First-principles data

CaTiS3 (space group Pnma) by r2SCAN meta-GGA → closest Ti–S contact distance 2.42 angstrom, closest Ca–S contact distance 2.79 angstrom
LaY2Ag3 (space group P4/mmm) by r2SCAN meta-GGA → closest Y–Ag contact distance 3.10 angstrom, closest La–Ag contact distance 3.34 angstrom
Ag2In8Ga3 (space group Cmmm) by r2SCAN meta-GGA → closest Ag–In contact distance 2.84 angstrom, closest In–Ga contact distance 2.95 angstrom
Sc2MnSi2 (space group P4/mbm) by r2SCAN meta-GGA → nearest-neighbour Si–Si distance 2.43 angstrom, closest Mn–Si contact distance 2.54 angstrom, closest Sc–Si contact distance 2.71 angstrom
BiNiTe (space group P2_13) by r2SCAN meta-GGA → closest Ni–Te contact distance 2.62 angstrom, closest Bi–Ni contact distance 2.71 angstrom
Rb2CoPu3O12 (space group R-3m) by r2SCAN meta-GGA → closest Co–O contact distance 1.87 angstrom, closest Pu–O contact distance 1.91 angstrom, closest Rb–O contact distance 3.21 angstrom
MgAuZn11 (space group C2/m) by r2SCAN meta-GGA → nearest-neighbour Zn–Zn distance 2.51 angstrom, closest Au–Zn contact distance 2.61 angstrom, closest Mg–Zn contact distance 3.06 angstrom
Ba4NpHf3O12 (space group Im-3m) by r²SCAN+U → closest Hf–O contact distance 2.05 angstrom, closest Np–O contact distance 2.20 angstrom, closest Ba–O contact distance 3.00 angstrom